Calculated properties

PBEsol predicts that K2H2Co3V2O10 (space group C2/m) has a DOS within ~0.4 eV of EF of 0.405 states/eV per atom, a spin polarization ratio near the Fermi energy of -88.96 % and a maximum local spin moment of 2.514 μB.
WC predicts that IrCo5Ni4 (space group P3m1) has a DOS within ~0.4 eV of EF of 1.192 states/eV per atom, a spin polarization ratio near the Fermi energy of -47.44 % and a maximum local spin moment of 1.738 μB.
GAM predicts that neutral interstitial barium (Ba_i) in Ag1 Ba2 Sn4 Zn3 (space group P-4m2) (30 atoms/cell) has a DOS within ~0.4 eV of EF of 0.370 states/eV per atom.
HSE06 gives a neutral P vacancy in SrLa2P (space group Cm) (36-atom cell) a DOS within ~0.4 eV of EF of 1.069 states/eV per atom.
r2SCAN predicts that L1₂-ordered Pt3Ag has a DOS within ~0.4 eV of EF of 0.818 states/eV per atom.
BLYP predicts that Mo3 Nb1 (space group Immm) has a DOS within ~0.4 eV of EF of 0.568 states/eV per atom.
r2SCAN predicts that a nitrogen atom occupying a selenium lattice site (N_Se) (3-fold site) in La1 Rh6 Se8 (space group R-3) (on 1 of 16 sublattice sites) has a DOS within ~0.4 eV of EF of 0.433 states/eV per atom.
PBEsol gives an antimony atom occupying a lead lattice site (Sb_Pb) (site 2 of 2) in Hg1 Pb3 Se6 Sn2 (space group P-1) (on 1 of 9 sublattice sites) a DOS within ~0.4 eV of EF of 0.192 states/eV per atom.
r2SCAN+D4 predicts that a neutral Sb vacancy (10-fold site) in Au3In4Sb2 (space group P3m1) (36-atom cell) has a DOS within ~0.4 eV of EF of 0.351 states/eV per atom.
PBEsol predicts that a neutral antimony vacancy (V_Sb) (next to 5 Ag, 2 In and 2 Sn) in Ag10 In3 Sb2 Sn1 (space group Pm) (32 atoms/cell) has a DOS within ~0.4 eV of EF of 0.335 states/eV per atom.
rev-vdW-DF2 predicts that Ca2 Ir4 P3 Zn1 (space group P-4m2) has a DOS within ~0.4 eV of EF of 0.395 states/eV per atom.
HSE06 gives C1 N4 Nb3 V2 (space group P3m1) a DOS within ~0.4 eV of EF of 0.291 states/eV per atom.